We ran HSE06 on r²SCAN geometries on diamond (Fd-3m) with Sn on 3.12% of the C sites (5.5×10²¹ cm⁻³) (periodic array of neutral dopants, at the undoped r2SCAN lattice, no spin-orbit coupling) (remark: not checked against measurements) and found that its energy shift upon doping of the lowest component of the split valence band maximum is -1.535 eV, its spectral weight carried by the lowest component of the split valence band maximum is 29 %, its doping shift ΔEv of the second-lowest-energy component of the split VB edge is 0.773 eV and its share of the valence-band-edge spectral weight in the second-lowest split level is 62 %.
We ran r²SCAN ΔSCF on an In atom (neighbours O at 2.03, 2.08, 2.10 and 2.12 Å; nearest metal In at 3.22 Å; 2.25 Å from the defect) at an O vacancy (charge +2; the missing O was bonded to 4 In; nearest metals In at 2.2 Å, In at 2.4 Å, In at 2.7 Å, In at 2.8 Å and In at 3.5 Å) in amorphous In-Ga-Zn oxide (In:Ga:Zn = 10:1:1) (remark: not checked against measurements; a learned potential made the glass; without the cell's charged background, about 0.2 eV higher per unit of positive charge) and found that its indium 3d core-level binding energy minus its mean value in the film without defects is 0.69 eV.
When Rh dissolved in trigonal W₂C [P-31m] (chemical potentials bounded by the elemental phases or spontaneous vacancy formation, competing compounds not considered) is calculated with PBEsol on r²SCAN geometries (remark: the same calculation in r2SCAN missed its lab check), the Q (V_W mechanism, equilibrium, W-rich, from the most stable site) is 4.51 eV and the equilibrium activation energy Q for diffusion via W vacancies in the C-rich limit, measured from its lowest-energy site is 4.41 eV.
We ran DFT-r2SCAN on interstitial O near the interface of Al2O3 on As-terminated In0.5Ga0.5As(001) (0.4 Å into the In0.5Ga0.5As from interface 1, the upper As-terminated (001) face of In0.5Ga0.5As against Al2O3, bonded to 3 Al at charge 0, bonded to 3 Al at charge -2) (remark: one site in one model; the defect moves or rebonds away from this site; its depth differs with its charge; the same calculation in HSE06 missed its lab check) and found that its U_eff = E(q+1) + E(q−1) − 2E(q) at q = -1 is 1.42 eV.
We ran harmonic transition-state theory on RPBE//rev-vdW-DF2 on the reaction H2O2* → 2 OH* on Ir(111) precovered with 1.9 (MeCp) per nm² (supercell area of 1.61 nm²) (remark: no saddle was found on the path) and found that its log10 of the forward rate constant in s⁻¹ at 200 °C is 13.0, its log10 of the forward rate constant in s⁻¹ at 300 °C is 13.0, its log10 of the forward rate constant in s⁻¹ at 400 °C is 13.1 and its log10 kb (s⁻¹ per site, unit coverages) at 300 °C is -6.6.
When MeOH adsorbed on bare ZrN(100) (coverage 0.73 per nm², intact) is calculated with r²SCAN+rVV10 (remark: the program warned about an electronic state), the substrate deformation energy E_def,sub is 0.03 eV, the E(adsorbate in adsorbed geometry) − E(relaxed free adsorbate) is 0.02 eV, the adsorbate-surface interaction energy relative to the deformed fragments is -0.98 eV, the Ec^nl contribution to E_ads is -0.21 eV, the change in zero-point energy upon adsorption is 0.05 eV and the highest normal-mode wavenumber of the adsorbate in the harmonic approximation is 3621 1/cm.
We ran RPBE on the Σ5 (670)/(9-20)[001] asymmetric tilt grain boundary in fcc Rh (remark: the same calculation in r2SCAN missed its lab check) and found that its specific grain boundary energy is 1.438 J/m2.
When AlH2(Me-amd) adsorbed on Cu(111) (Me-amd: N,N'-dimethylacetamidinate) is calculated with r²SCAN+rVV10//rev-vdW-DF2 (remark: the same calculation in rev-vdW-DF2 missed its lab check on binding energies; some starts fell apart, so it may be short-lived), the Gibbs adsorption energy within the harmonic approximation at 200 °C and 10 Pa is -0.19 eV, the Gibbs adsorption energy within the harmonic approximation at 300 °C and 10 Pa is 0.12 eV and the Gibbs adsorption energy within the harmonic approximation at 400 °C and 10 Pa is 0.43 eV.
We ran r²SCAN+rVV10 on Mg/W co-substituted AlN in the layered hexagonal phase, kept flat, with cation-site fractions of 37.5% and 12.5%, respectively (relaxed lattice parameters and positions (zero stress), one Al₂₄Mg₁₈W₆N₄₈ SQS, no configurational averaging) and found that its cell volume normalized per cation site is 21.65 Å³, its unit-cell c/a ratio is 1.248 and its net cell spin moment with initial moments aligned parallel is 1 μB.
We ran TASK on an interstitial C defect in the near-interface region of a SiO₂/4H-SiC(1-100) stack (in amorphous SiO₂, 5.7 Å from interface 1, coordinated by 1 O and 1 Si in charge state +2 and by 1 O and 2 Si in charge state -2) (remark: one site in one model; includes a wider rearrangement of the stack; its depth differs with its charge; the same calculation in HSE06 missed its lab check) and found that its defect level (+2/0) above EV of 4H-SiC is 0.28 eV.
We ran transition-state theory on r²SCAN+rVV10 on the etch step CF3I(g) → CF3 (near the surface, with no covalent bond to it) + I (on 2 Ni) (CF3I breaking its C-I bond) on NiO (100) surface, no adsorbates (1.38 nm² supercell) (remark: not checked against measurements; a structure isn't fully relaxed; no Hubbard U) and found that its log10 of the rate per vacant site in s⁻¹ for barrier crossing from the gas phase, 1 Torr and 25 °C is -5.5, its log10 of the rate per vacant site in s⁻¹ for barrier crossing from the gas phase, 1 Torr and 250 °C is -2.3, its log10 of the rate per vacant site in s⁻¹ for barrier crossing from the gas phase, 1 Torr and 600 °C is -0.4, its log10(k/s⁻¹) from the adsorbed state at 25 °C is -4.5, its log10(k/s⁻¹) from the adsorbed state at 250 °C is 3.2 and its log10(k/s⁻¹) from the adsorbed state at 600 °C is 7.2.
When a surface F atom (bonded to Zn, and to Ta of the adsorbate; 1.0 Å below the adsorbate-free surface's top heavy atom) beside reacted TaCl5 (split into Cl4Ta (on F, O and Zn) and Cl (on Zn)) on fluorinated wurtzite ZnO(10-10), with 11.9 F per nm² (coverage 0.75 per nm²) is calculated with r²SCAN ΔSCF on r²SCAN+rVV10 geometries (remark: its lab check passed, but had no case like this; the surface is metastable, as it has a lower form; other products may be lower), the binding energy Eb of the fluorine 1s level with respect to the vacuum level of the surface without adsorbates (calibrated to one measured line) is 692.04 eV.
When the etch step (*Ge)2GeF2 + HCl(g) → (*Ge)GeClF2 + *GeH (HCl breaking the Ge-Ge back bond; once the site has reacted with 1 F2) on Ge(100)-(2×1), with one F on each dimer atom (1.28 nm² cell) is calculated with HSE06-D3(BJ)//r²SCAN+rVV10 (remark: r2SCAN+rVV10 missed its lab check on barriers), the reaction barrier measured from the adsorbed initial state is 1.75 eV, the ΔE‡ measured from the separated reactants is 1.46 eV, the reverse barrier is 1.51 eV and the overall Ea (max. rise from any state to a later state) is 1.75 eV.
We ran DFT-r2SCAN on bulk ZnTe (F-43m) in which 1.56% of the tellurium sites are occupied by chlorine (impurity density 2.8×10²⁰ cm⁻³) (non-SOC calculation, ordered array of charge-neutral dopants, undoped r2SCAN+rVV10 cell parameters) (remark: not checked against measurements) and found that its EF relative to the CB edge (undoped host, rigid bands, equal number of added electrons) is 0.485 eV and its density of states at the Fermi energy for a rigid-band model of the pristine host with equal electron density is 2.6e+21 per eV per cm³.
We ran harmonic transition-state theory on optB88-vdW//rev-vdW-DF2 on the elementary step Al(CH₂CHCH₂)(C₂H₅)₂* + * → Al(C₂H₅)₂* + CH₂CHCH₂* on Al-terminated Ni₂Al₃(10-11) (remark: the same calculation in rev-vdW-DF2 missed its lab check on barriers) and found that its log10 of the forward rate constant in s⁻¹ at 200 °C is 12.6, its log10 of the forward rate constant in s⁻¹ at 300 °C is 12.7, its log10 of the forward rate constant in s⁻¹ at 400 °C is 12.7, its log10 kb (s⁻¹ per site, unit coverages) at 300 °C is 8.8 and its reactive sticking coefficient at 300 °C (log10) is 0.0.
When the reactant complex (RC) of the gas-phase abstraction reaction Hf(N(CH₃)₂)4 + CH₃ → Hf(CH₃NCH₂)(N(CH₃)₂)3 + CH₄ (doublet spin state) is calculated with r²SCAN-D4//ωB97X-D3(BJ) (remark: not checked against measurements), the enthalpy minus the summed enthalpies of the isolated reactants, all at 298 K is -7.8 kJ/mol.
We ran DFT-PBEsol on the band of the O-H stretch of weakly hydrogen-bonded OH bonded to three La (the higher in wavenumber of 2 such; 2 modes per cell) at the reacting site after the step O-H* + HfCl4 → O-HfCl3* + HCl on hydroxylated hexagonal La₂O₃(0001) surface with 10.0 OH/nm² (1.2 nm² surface cell) (remark: such values missed their lab check in r2SCAN+rVV10; one of several forms of this termination; the product may have lower forms) and found that its intensity-weighted band centre (harmonic) is 3609 1/cm.
When the reaction O-Zr(MeCp)2(OMe)* + NH3 → O-Zr(MeCp)2(NH2)* + MeOH (co-reactant's ligand exchange; following O-H* + Zr(MeCp)2Me(OMe) → O-Zr(MeCp)2(OMe)* + CH4; the grafted Zr is bonded to one O of the surface) on α-cristobalite SiO₂(101) surface with 4.9 single silanol groups/nm² (cell area 1.63 nm²) is calculated with transition-state theory on HSE06-D3(BJ)//r²SCAN+rVV10 with a ωB97M-V cluster correction (remark: r2SCAN+rVV10 missed its lab check on barriers; the products lie above the transition state), the log10(k/s⁻¹) from the adsorbed state at 300 °C is 7.7 and the log10(k/s⁻¹) from the adsorbed state at 400 °C is 8.4.
We ran HSE06-D3(BJ) on r²SCAN+rVV10 geometries on a bilayer of WSiGeN4 (N-Si-N-W-N-Ge-N from the bottom) on MoSi2N4 in AbBcBbA AbBcBbA stacking (sites lettered from the bottom, anions in capitals, strained to a common lattice) (remark: not checked against measurements; sensitive to the layer spacing, which this method didn't relax) and found that its ΔE relative to AbBcBbA BcCaCcB stacking is 94.11 meV per unit cell.
We ran DFT-r2SCAN on an O atom (neighbours Zn at 1.95 Å (which has 5 O), In at 2.04 Å (5 O), In at 2.10 Å (4 O); 2.86 Å from the defect) at an O vacancy holding one H (charge 0; as H on metal; the missing O was bonded to 2 In and 1 Zn; nearest metals Zn at 1.8 Å, In at 2.2 Å, In at 2.3 Å, Zn at 2.9 Å and Ga at 3.5 Å) in non-crystalline In–Ga–Zn oxide with [In]:[Ga]:[Zn] = 2:1:2 (remark: not checked against measurements; a learned potential made the glass; it may ionize in a larger cell; this form is never the stable one in HSE06) and found that its ¹⁷O isotropic hyperfine coupling constant is -65.8 MHz, its ¹⁷O hyperfine principal value (smallest in magnitude) is -51.0 MHz, its ¹⁷O hyperfine coupling Ayy (intermediate-magnitude principal value) is -51.2 MHz and its largest-magnitude principal value of the ¹⁷O hyperfine tensor is -95.1 MHz.
We ran r²SCAN+rVV10 on the etch step (*N)(*O)2Si(NH2) + H2O(g) → (*N)(*O)Si(NH2)(OH) + *OH (H2O breaking the Si-O back bond) on amorphous Si₂N₂O with surface concentrations [NH₂] = 1.7 nm⁻², [OH] = 3.4 nm⁻² and [NH] = 3.4 nm⁻² (cleavage of the 1.63 Å bond of the Si initially coordinated by O at 1.63 and 1.64 Å and N at 1.71 and 1.72 Å, cell area 1.18 nm²) (remark: its edge-sharing tetrahedra may be unusually reactive; one patch of a glass that a learned potential made; one site of one small amorphous model; the surface is metastable, as it has a lower form) and found that its ZPE correction to the reaction energy (separated reactants → product) is 0.10 eV.
When a Ga dangling bond (backed by three N) after Cl addition, near the interface of SiO₂ on the polar faces of Al₀.₂₅Ga₀.₇₅N (in the Al₀.₂₅Ga₀.₇₅N layer, 0.5 Å from its metal-polar (0001) boundary with SiO₂ (interface 1)) is calculated with DFT-HSE06 (remark: one site in one model; the site was built around H, so may be tight; a lower structure may be missing; the passivant also bonds to other atoms; not checked against measurements), the detachment energy of chlorine as a free atom, with the charge state staying at 0 is 4.43 eV, the chlorine binding energy referenced to the free atom (Fermi energy at the Al₀.₂₅Ga₀.₇₅N valence-band maximum, positive if favourable) is 1.27 eV, the chlorine binding energy referenced to the isolated atom (Fermi energy at the center of the Al₀.₂₅Ga₀.₇₅N bandgap, positive if favorable) is 3.13 eV and the Cl binding energy relative to the gas-phase atom (positive when bound, electron chemical potential at the Al₀.₂₅Ga₀.₇₅N CBM) is 4.38 eV.
We ran rev-vdW-DF2 on an ordered monolayer of the aminosilane C12H29NSi (O-H* + R-SiMe2(NMe2) → O-SiMe2R* + HNMe2, R = octyl) on hydroxylated m-HfO₂(001), 7.6 bridging OH groups per nm² (2.53 molecules/nm², 2 per cell) (remark: this kind of calculation missed its lab check; such tilts were far too large) and found that its average tilt of the tails away from the perpendicular to the surface is 54.5 deg.
We ran DFT-r2SCAN on an H atom (neighbours Zn at 1.76 Å (which has 4 O), In at 1.86 Å (4 O), In at 2.38 Å (5 O); nearest O at 2.43 and 2.46 Å) at an O vacancy with one H 2.7 Å away (charge 0; as H on metal; the missing O was bonded to 1 In and 3 Zn; the metals nearest to the vacant site are Zn at 1.8 Å, Zn at 1.9 Å, Zn at 1.9 Å, In at 2.6 Å and In at 2.9 Å) in amorphous In-Zn-O with In:Zn = 1:2 (remark: a learned potential made the glass; it may ionize in a larger cell; this form is never the stable one in HSE06) and found that its local s spin magnetization inside the PAW sphere is 0.011 electrons.
We ran r²SCAN+rVV10 on Lu:Hf₀.₅Zr₀.₅O₂ in the antipolar Pbca phase, 6.25 cation% Lu, with compensating V_O on 1.56% of O sites (epitaxially strained to the (001) plane of the polar phase at +2% biaxial strain, in its own lowest-energy orientation, single Hf₁₅Zr₁₅Lu₂O₆₃ SQS) (remark: not checked against measurements) and found that its shortest edge length of the pseudo-cubic unit cell is 4.949 angstrom, its intermediate edge length of the pseudocubic cell is 5.152 angstrom and its longest edge of the pseudocubic cell is 5.360 angstrom.
When F_O–F_O in ZrHfO₄ [Pc] (polar orthorhombic phase, Hf and Zr in alternate (001) planes, charge -1, spin 1/2, on the O site with 1 Hf and 2 Zr at a mean 2.11 Å and the O site with 1 Hf and 2 Zr at a mean 2.11 Å, about C1 symmetry, nucleus: O with 2 Hf at 2.04 to 2.07 Å and 2 Zr at 2.18 to 2.83 Å, 2.18 Å from the atom with the most spin) is calculated with r²SCAN on HSE06 geometries (remark: this charge is never the stable one), the nuclear quadrupole coupling constant of ¹⁷O is 1.57 MHz and the net spin within the atom's Voronoi cell is 0.071 electrons.
When an O atom (bonded to 2 In and 2 Ga at 1.85 to 2.46 Å) in amorphous In-Ga-O with In:Ga = 1:2 (defect-free quenched configuration #7) is calculated with HSE06 on r²SCAN geometries (remark: such values missed their lab check; a learned potential made the glass), the ¹⁷O QCC (C_Q) is -3.48 MHz.
We ran r²SCAN+rVV10 on the etch step CCl4(g) → CCl3 (near the surface, with no covalent bond to it) + Cl (on 1 Zn), where the CCl3 is held as a cation (CCl4 breaking its C-Cl bond) on bare zinc-blende ZnS(110) (1.22 nm² supercell) and found that its ΔZPE of adsorption before reaction is 0.02 eV and its zero-point energy correction to the reaction energy, from separated reactants to product is 0.01 eV.
We ran rev-vdW-DF2 on the band of the symmetric C-H stretch of CH3 bonded to C (2 modes per cell) at the reacting site before the step O-AlMe(OiPr)* + H2O → O-Al(OH)(OiPr)* + CH4 (earlier: AlMe2(OiPr) monomer binds at O-H and loses Me as CH4) on amorphous InGaZnO4 with 6.9 OH per nm² (1.2 nm² cell) (remark: one small patch, and a learned potential made the glass) and found that its mean length of the bonds involved in the stretch is 1.103 angstrom.
We ran rev-vdW-DF2 on an adlayer of vtms on Al/Cu-terminated η2-CuAl(001) (axes b < c < a) (1.23 nm² cell, vtms: vinyltrimethylsilane, SiC5H12) (remark: not checked against measurements; the surface itself rearranges; a forced packing, past saturation) and found that its ΔE_ads per adsorbate (mean, 4.1 nm^-2, negative = exothermic) is -0.14 eV.
When a recoiling As atom in InGaAs2 (CuAu-ordered zinc blende structure, bonded to 2 Ga and 2 In, 144-atom cell at 0 K, kicked along [-1 0.25 0.08], 41° from pointing at a bonded neighbour, on a line that passes 1.6 Å from the Ga atom 1.9 Å ahead, one trajectory after a recoil of 17.2 eV) is calculated with r²SCAN molecular dynamics, the recoil atom displacement after 6.41 fs is 0.42 angstrom, the recoil atom displacement after 8.14 fs is 0.53 angstrom, the recoil atom displacement after 11.72 fs is 0.76 angstrom, the recoil atom displacement after 19.51 fs is 1.20 angstrom, the recoil atom displacement after 28.25 fs is 1.63 angstrom and the recoil atom displacement after 39.94 fs is 2.18 angstrom.
We ran HSE06 on r²SCAN geometries on an O atom (bonded to 2 In and 2 Zn; 2.86 Å from the defect) at an O vacancy holding one H (charge -1; as H on metal; the missing O was bonded to 2 In and 1 Zn; nearest metals In at 1.4 Å, In at 2.0 Å, Zn at 3.1 Å, Zn at 3.2 Å and In at 3.7 Å) in amorphous In-Zn oxide (In:Zn = 2:1) (remark: such values missed their lab check; a learned potential made the glass; metals trap two of the electrons, and in HSE06 such forms are almost never as stable as charge +1; includes a lasting rearrangement of the glass) and found that its ¹⁷O QCC (C_Q) is 2.48 MHz.